Computed values

formula & symmetry & case & method & remark & result & measured \\
\hline
ZrSi5Ge6 & C2 & - & DFT-PBEsol & - & volume per atom 22.5 Å³/atom & - \\
CoNiCu2 & Pmm2 & +2% uniaxial strain along [100], other dimensions held & DFT-PBE & doubtful & σ$_{uniaxial}$ (tensile > 0) 5.140 GPa & - \\
LiFe$_{6}$SnGe$_{3}$ & R3m & biaxial ε$_{∥}$ = -0.8%, (0001) plane & DFT-PBEsol & - & DOS within ~0.4 eV of E$_{F}$ 0.779 states/eV per atom; largest on-site spin moment 1.674 μ_B; strain energy 1.326 meV per atom; avg. in-plane stress (+ = tension) -2.450 GPa & - \\
VTiSi & F$\bar{4}$3m & - & DFT-r2SCAN & doubtful & lowest zone-center optical phonon frequency (negative if imaginary) 194.1 cm-1 & - \\
CdZn$_{3}$Se$_{4}$ & P$\bar{4}$3m & lattice fixed to that of CdZn$_{3}$S$_{4}$ & GLLB-SC & - & hole conductivity effective mass (directional harmonic mean) 0.296 m0 & - \\
rhombohedral antimony & - & biaxial ε$_{∥}$ = -0.5%, (0001) plane & DFT-PBEsol & - & unit cell dimension a 4.305 Å; c lattice constant 11.11 Å; ρ$_{calc}$ 6.803 g/cc; mean distance to the closest neighbouring atom 2.925 Å; smallest first-neighbour distance of antimony 2.925 Å; distance from Sb to its farthest first-shell neighbor 3.293 Å & unstrained Sb (rhombohedral, R-3m): a = 4.308, c = 11.274 Å (298 K); unstrained Sb (trigonal, R-3m): density 6.62 g/cm³ (293 K) \\
CaPbTi$_{2}$O$_{6}$ & P4/mmm & - & DFT-PBE & - & volume per atom 12.1 Å³/atom & - \\
Sn$_{2}$SSe & - & nanosheet & DFT-PBEsol & - & ionisation energy 4.43 eV & - \\